We ran PBE0-D3(BJ)//ωB97X-D3(BJ) on the gas-phase reaction HfCl4 + SiH(OSiH3)3 → Hf(Si(OSiH3)3)Cl3 + HCl (second reactant: a molecular model of a hydride; surface modeled: silica) (remark: not checked against measurements; the new group bends back onto the metal, which a surface may not allow) and found that its reaction enthalpy at 298 K is 207.2 kJ/mol.
We ran ωB97M(2)//PBE0-D3(BJ) on the gas-phase reaction SiCl2I2 → SiCl2 + I2 (remark: not checked against measurements) and found that its reaction enthalpy at 298 K is 283.0 kJ/mol.
We ran ωB97M(2)//PBE0-D3(BJ) on the gas-phase reaction Al(CH3CH2CH2CH2)(CH3)2 → Al(C2H4)(CH3)2 + C2H5 (remark: not checked against measurements) and found that its reaction enthalpy at 298 K is 322.4 kJ/mol.
We ran RPBE//PBE0-D3(BJ) on the gas-phase reaction SiI4 → SiI3 + I and found that its reaction enthalpy at 298 K is 219.8 kJ/mol.
When the gas-phase reaction Al(NEt2)3 + H2S → Al(NEt2)2(SH) + HNEt2 is calculated with CCSD(T)//PBE0-D3(BJ) (remark: not checked against measurements), the reaction enthalpy at 298 K is -31.7 kJ/mol.
When gas-phase ligand exchange between RuF5 and SiH2Cl2 to form RuHF4 and SiHCl2F is calculated with CCSD(T)//ωB97X-D3(BJ) (remark: not checked against measurements), the reaction enthalpy at 298 K is -245.5 kJ/mol.
When the gas-phase ligand exchange BBr3 + BH3 → BHBr2 + BH2Br is calculated with r2SCAN-D4//ωB97X-D3(BJ) (remark: not checked against measurements), the reaction enthalpy at 298 K is -27.9 kJ/mol.
We ran PBE0-D3(BJ)//ωB97X-D3(BJ) on the gas-phase abstraction MoO2Cl2 + H → MoO2Cl + HCl (remark: the same calculation in ωB97M-V missed its lab check on transition metals' reaction enthalpies) and found that its reaction enthalpy at 298 K is -11.1 kJ/mol.
We ran PBE0-D3(BJ) on the gas-phase reaction Ti(OEt)4 → Ti(OH)(OEt)3 + C2H4 (remark: not checked against measurements) and found that its reaction enthalpy at 298 K is 75.9 kJ/mol and its reaction entropy at 298 K and 1 bar is 154 J/(mol K).
We ran r2SCAN-D4//ωB97X-D3(BJ) on the gas-phase addition RuO4 + Si2H6 → RuO2(SiH3O)2 (remark: not checked against measurements) and found that its reaction enthalpy at 298 K is -305.1 kJ/mol.
When the gas-phase reaction AsH2(tBu) + HF → AsH2F + isobutane is calculated with r2SCAN-D4//PBE0-D3(BJ), the reaction enthalpy at 298 K is -20.9 kJ/mol.
When the reaction of RuOF4 with SiH4 to form RuO(SiH3)F3 and HF in the gas phase is calculated with PBE0-D3(BJ)//ωB97X-D3(BJ) (remark: not checked against measurements; a species has a lower, rearranged form), the reaction enthalpy at 298 K is -107.4 kJ/mol.
When the gas-phase reaction vtms → Si(CH2)(CH3)(CHCH2) + CH4 (vtms: vinyltrimethylsilane, SiC5H12) is calculated with ωB97M-V//PBE0-D3(BJ) (remark: not checked against measurements), the reaction enthalpy at 298 K is 208.0 kJ/mol.
We ran ωB97M-V//PBE0-D3(BJ) on the gas-phase reaction Si(nPr)(OMe)3 → SiH(nPr)(OMe)2 + HCHO (remark: not checked against measurements) and found that its reaction enthalpy at 298 K is 206.4 kJ/mol, its Gibbs energy of reaction at 298 K and 1 bar is 159 kJ/mol, its Gibbs energy of reaction at 500 K and 1 bar is 126 kJ/mol and its Gibbs energy of reaction at 700 K and 1 bar is 92 kJ/mol.
When the gas-phase reaction BH2N(C(CH3)(NCH3))(CH3) → CH3NC(CH3)NCH2 + BH3 is calculated with PBE0-D3(BJ) (remark: not checked against measurements), the reaction enthalpy at 298 K is 294.2 kJ/mol and the reaction entropy at 298 K and 1 bar is 151 J/(mol K).
We ran CCSD(T)//PBE0-D3(BJ) on the gas-phase reaction Al(N(CH3)2)2(MeCp) → Al(N(CH3)2)2 + MeCp (remark: not checked against measurements) and found that its reaction enthalpy at 298 K is 310.1 kJ/mol.
When the vapor-phase conversion of SnCl2 and SiH3 into SnCl and SiH3Cl by an abstraction mechanism is calculated with PBE0-D3(BJ)//ωB97X-D3(BJ), the reaction enthalpy at 298 K is -49.6 kJ/mol.
We ran r2SCAN-D4//ωB97X-D3(BJ) on the vapor-phase conversion of TaI5 and SiH3 into TaI4 and SiH3I by an abstraction mechanism (remark: the same calculation in ωB97M-V missed its lab check on transition metals' reaction enthalpies; strong spin-orbit coupling is left out) and found that its reaction enthalpy at 298 K is -118.3 kJ/mol.
When the gas-phase reaction SiHCl3 → SiHCl2 + Cl is calculated with rev-vdW-DF2//PBE0-D3(BJ) (remark: not checked against measurements), the reaction enthalpy at 298 K is 443.1 kJ/mol.
We ran optB88-vdW//PBE0-D3(BJ) on the gas-phase reaction TaH3Cp2 → TaH3Cp + Cp (remark: not checked against measurements) and found that its reaction enthalpy at 298 K is 440.6 kJ/mol.
When the gas-phase reaction Ir(iPr-amd)(chd) + NH3 → Ir(NH2)(chd) + HiPr-amd (chd: 1,3-cyclohexadiene, iPr-amd: N,N'-diisopropylacetamidinato) is calculated with ωB97M-V//PBE0-D3(BJ) (remark: not checked against measurements), the reaction enthalpy at 298 K is 102.1 kJ/mol, the Gibbs energy of reaction at 298 K and 1 bar is 88 kJ/mol, the Gibbs energy of reaction at 500 K and 1 bar is 76 kJ/mol and the Gibbs energy of reaction at 700 K and 1 bar is 63 kJ/mol.
We ran r2SCAN-D4//ωB97X-D3(BJ) on the gas-phase reaction Mo(CO)5 + SiH3OH → MoH(OSiH3)(CO)5 (second reactant: a molecular model of a lone silanol, in its smallest model; surface modeled: silica) (remark: not checked against measurements) and found that its reaction enthalpy at 298 K is 3.9 kJ/mol.
When the protolytic elimination of H2 from RhH(CO)4 + HCl to form RhCl(CO)4 in the gas phase is calculated with PBE0-D3(BJ)//ωB97X-D3(BJ) (remark: the same calculation in ωB97M-V missed its lab check on transition metals' reaction enthalpies), the reaction enthalpy at 298 K is 12.6 kJ/mol.
When the gas-phase reaction TaI4 → TaI3 + I is calculated with ωB97M-V//PBE0-D3(BJ) (remark: not checked against measurements), the reaction enthalpy at 298 K is 279.9 kJ/mol.